one-shot HSE06 on r2SCAN+rVV10 orbitals and geometries predicts that a vacuum-separated HfO2 (001) slab containing 7 cation layers and constructed from the monoclinic structure (space group P21/c) (nothing adsorbed on either face) (remark: this method missed its lab check; the k-mesh can miss a band edge) has an ionisation energy (from the bulk band edge, mean of both faces) of 8.50 eV.
HSE06 on r2SCAN+rVV10 geometries gives a freestanding (100)-oriented antipolar Pbca Hf0.5Zr0.5O2 thin film with a thickness of 7 cation layers (orientation given in the axes of a 10.0 × 5.2 × 5.1 Å cell, Hf planes alternating with Zr planes, both faces clean) (remark: not checked against measurements; the k-mesh can miss a band edge) an ionisation energy (face with the higher vacuum level) of 8.17 eV, an ionisation energy (face with the lower vacuum level) of 8.03 eV, an electron affinity (face with the higher vacuum level) of 3.11 eV, an electron affinity (face with the lower vacuum level) of 2.97 eV and a computed band gap (counting any surface states) of 5.06 eV.
one-shot HSE06 on r2SCAN+rVV10 orbitals and geometries predicts that a free-standing (100) film of 8 cation layers cut from tetragonal (P42/nmc) ZrO2 (indexed on a 3.6 × 3.6 × 5.2 Å cell, with 4 H2O taken up on each face per 37 Å² cell) (remark: not checked against measurements; some molecules are loosely bound and turn easily; sensitive to the arrangement of H; the k-mesh can miss a band edge) has an ionisation energy (mean of both faces) of 8.14 eV, an electron affinity (mean of both faces) of 2.21 eV and a computed band gap (counting any surface states) of 5.93 eV.